DFT results

[PET-OMAD-S (machine-learned potential)] orthorhombic TaSbO5 [Cmmm, no. 65]: Hill-averaged shear modulus GH = 55.49 GPa, Hill Young's modulus EH = 145.9 GPa, Voigt-Reuss-Hill Poisson ratio ν_VRH = 0.315, longitudinal wave velocity of the polycrystalline aggregate = 6.481 km s⁻¹, speed of sound (shear waves, polycrystal) = 3.369 km s⁻¹, Debye temperature from elastic wave velocities = 423.9 K
[rigid-ion Morse (force field)] SrBaTi2O6 [P4/mmm]: Hill-averaged shear modulus GH = 90.62 GPa, Hill Young's modulus EH = 229.9 GPa, elastic stiffness constant C11 = 238.5 GPa, elastic stiffness constant C12 = 131.0 GPa, elastic stiffness constant C13 = 127.9 GPa, elastic stiffness constant C33 = 237.2 GPa
[SevenNet-0 (machine-learned potential)] RbLiTa2O6 [Pmm2]: Hill-averaged shear modulus GH = 75.68 GPa, Hill Young's modulus EH = 191.4 GPa
[rigid-ion Morse (force field)] rhombohedral Mg2GeSiO6 [R3, no. 146]: Hill-averaged shear modulus GH = 88.36 GPa, Hill Young's modulus EH = 230.2 GPa, elastic stiffness constant C11 = 382.3 GPa, elastic stiffness constant C12 = 158.6 GPa, elastic stiffness constant C13 = 88.75 GPa, elastic stiffness constant C33 = 327.3 GPa
[PET-OMAD-S (machine-learned potential)] orthorhombic AlIn2ScN4 [Cmmm, no. 65]: Hill-averaged shear modulus GH = 108.2 GPa, Hill Young's modulus EH = 274.7 GPa, Voigt-Reuss-Hill Poisson ratio ν_VRH = 0.270, longitudinal wave velocity of the polycrystalline aggregate = 7.209 km s⁻¹, speed of sound (shear waves, polycrystal) = 4.047 km s⁻¹, Debye temperature from elastic wave velocities = 598.5 K
[PET-OMat-S (machine-learned potential)] hexagonal NbNaS2 [P63/mmc, no. 194]: Hill-averaged shear modulus GH = 44.74 GPa, Hill Young's modulus EH = 112.8 GPa, elastic stiffness constant C11 = 148.6 GPa, elastic stiffness constant C12 = 59.84 GPa, elastic stiffness constant C13 = 38.01 GPa, elastic stiffness constant C33 = 140.0 GPa
[PET-OMat-S (machine-learned potential)] MoWCo6 [P-6m2]: Hill-averaged shear modulus GH = 132.0 GPa, Hill Young's modulus EH = 335.1 GPa, elastic stiffness constant C11 = 433.2 GPa, elastic stiffness constant C12 = 166.0 GPa, elastic stiffness constant C13 = 129.5 GPa, elastic stiffness constant C33 = 460.3 GPa
[PET-MAD-S 1.6 (machine-learned potential)] purple plague (AuAl2) [Fm-3m, no. 225]: Hill-averaged shear modulus GH = 38.60 GPa, Hill Young's modulus EH = 102.8 GPa, elastic stiffness constant C11 = 134.7 GPa, elastic stiffness constant C12 = 84.99 GPa, elastic stiffness constant C44 = 51.88 GPa, Voigt-Reuss-Hill Poisson ratio ν_VRH = 0.331
[PET-OMat-S (machine-learned potential)] orthorhombic AlInAsP [Pmm2, no. 25]: Hill-averaged shear modulus GH = 34.38 GPa, Hill Young's modulus EH = 87.33 GPa, Voigt-Reuss-Hill Poisson ratio ν_VRH = 0.270, empirically predicted hardness HV = 5.191 GPa, longitudinal wave velocity of the polycrystalline aggregate = 5.133 km s⁻¹, speed of sound (shear waves, polycrystal) = 2.881 km s⁻¹
[SevenNet-l3i5 (machine-learned potential)] CuAu-ordered InGaP2 [P-4m2]: Hill-averaged shear modulus GH = 37.84 GPa, Hill Young's modulus EH = 94.46 GPa, elastic stiffness constant C11 = 116.8 GPa, elastic stiffness constant C12 = 27.05 GPa, elastic stiffness constant C13 = 43.08 GPa, elastic stiffness constant C33 = 102.5 GPa
[PET-OMat-S (machine-learned potential)] monoclinic Al8As5Sb3 [Cm, no. 8]: Hill-averaged shear modulus GH = 34.13 GPa, Hill Young's modulus EH = 85.75 GPa
[PET-OMat-S (machine-learned potential)] cubic Au4ScY3 [Im-3m, no. 229]: Hill-averaged shear modulus GH = 25.96 GPa, Hill Young's modulus EH = 70.71 GPa, elastic stiffness constant C11 = 110.2 GPa, elastic stiffness constant C12 = 73.14 GPa, elastic stiffness constant C44 = 32.50 GPa
[DFT-PBE] hexagonal cadmium telluride: Hill-averaged shear modulus GH = 13.39 GPa, Hill Young's modulus EH = 35.71 GPa, elastic stiffness constant C11 = 54.62 GPa, elastic stiffness constant C12 = 28.79 GPa, elastic stiffness constant C13 = 22.65 GPa [measured: CdTe (F-43m): shear modulus = 13.9 GPa (polycrystal); CdTe (zincblende, F-43m): Young's modulus = 37 GPa]
[MACE-MPA-0+D3(BJ) (machine-learned potential)] trigonal In4ClI3 [P3m1, no. 156]: Hill-averaged shear modulus GH = 4.59 GPa, Hill Young's modulus EH = 10.79 GPa, elastic stiffness constant C11 = 9.50 GPa, elastic stiffness constant C12 = 4.07 GPa, elastic stiffness constant C13 = 2.02 GPa, elastic stiffness constant C33 = 15.13 GPa
[PET-OMat-S (machine-learned potential)] hcp iridium [P63/mmc, no. 194]: Hill-averaged shear modulus GH = 121.6 GPa, Hill Young's modulus EH = 325.5 GPa, structural energy difference ΔE relative to the fcc phase = 80.99 meV per atom [measured: Ir (Fm-3m): shear modulus = 209.86 GPa; Ir (fcc, Fm-3m): Young's modulus = 515 GPa]
[PET-OMat-S (machine-learned potential)] tetragonal Al2ScInN4 [P-42m, no. 111]: Hill-averaged shear modulus GH = 74.09 GPa, Hill Young's modulus EH = 191.7 GPa, elastic stiffness constant C11 = 214.0 GPa, elastic stiffness constant C12 = 119.3 GPa, elastic stiffness constant C13 = 123.0 GPa, elastic stiffness constant C33 = 234.6 GPa
[PET-OMat-S (machine-learned potential)] C11Si [Cm]: Hill-averaged shear modulus GH = 354.2 GPa, Hill Young's modulus EH = 796.0 GPa
[PET-OMAD-S (machine-learned potential)] tetragonal WLi4O4 [I4/m, no. 87]: Hill-averaged shear modulus GH = 75.93 GPa, Hill Young's modulus EH = 180.4 GPa, elastic stiffness constant C11 = 218.8 GPa, elastic stiffness constant C12 = 152.9 GPa, elastic stiffness constant C13 = -29.26 GPa, elastic stiffness constant C33 = 260.3 GPa
[PET-OMat-S (machine-learned potential)] orthorhombic MoTi [Cmmm, no. 65]: Hill-averaged shear modulus GH = 29.16 GPa, Hill Young's modulus EH = 82.76 GPa
[PET-OMat-S (machine-learned potential)] Sc2GaAl3N6 [C2/m]: Hill-averaged shear modulus GH = 148.9 GPa, Hill Young's modulus EH = 364.1 GPa, Voigt-Reuss-Hill Poisson ratio ν_VRH = 0.223, longitudinal wave velocity of the polycrystalline aggregate = 9.562 km s⁻¹, speed of sound (shear waves, polycrystal) = 5.712 km s⁻¹, Debye temperature from elastic wave velocities = 878.2 K
[PET-OMat-S (machine-learned potential)] monoclinic NiPd3GeSi3 [Pm, no. 6]: Hill-averaged shear modulus GH = 49.07 GPa, Hill Young's modulus EH = 131.7 GPa
[DFT-PBEsol] cubic lead(II) oxide [Fm-3m, no. 225]: Hill-averaged shear modulus GH = 38.56 GPa, Hill Young's modulus EH = 102.4 GPa, Voigt-Reuss-Hill Poisson ratio ν_VRH = 0.328, longitudinal wave velocity of the polycrystalline aggregate = 3.755 km s⁻¹, speed of sound (shear waves, polycrystal) = 1.900 km s⁻¹, Debye temperature from elastic wave velocities = 244.9 K
[SevenNet-0 (machine-learned potential)] Li2HfWO6 [R3]: Hill-averaged shear modulus GH = 74.21 GPa, Hill Young's modulus EH = 184.6 GPa, elastic stiffness constant C11 = 207.1 GPa, elastic stiffness constant C12 = 53.25 GPa, elastic stiffness constant C13 = 86.38 GPa, elastic stiffness constant C33 = 220.2 GPa
[MACE-MPA-0 (machine-learned potential)] monoclinic InHg2AgSe4 [Cm, no. 8]: Hill-averaged shear modulus GH = 11.41 GPa, Hill Young's modulus EH = 31.16 GPa